crystal; space group; theory; shifted height of the branch point above the valence-band top [eV]
tetragonal CdGeIn₂N₄; I4̄2m, tetragonal; derived from HSE06 and from an estimate of the branch point (r2SCAN); 1.794
monoclinic As₄Ca₅P₄; C2/m, monoclinic; derived from HSE06 and from an estimate of the branch point (r2SCAN); 0.84
chalcopyrite CdSiAs2; I-42d; derived from HSE06 and from an estimate of the branch point (r2SCAN+rVV10); 0.4
orthorhombic As₃Ca₃Ga; Pnma, orthorhombic; derived from HSE06 and from an estimate of the branch point (r2SCAN); 0.419
chalcopyrite As₂MgSi; -; derived from HSE06 and from an estimate of the branch point (r2SCAN+rVV10); 0.701
wurtzite OZn; P6₃mc, hexagonal; derived from HSE06 and from an estimate of the branch point (r2SCAN); 3.039
tetragonal CN₂Zn; I4̄2d, tetragonal; derived from HSE06 and from an estimate of the branch point (r2SCAN); 2.252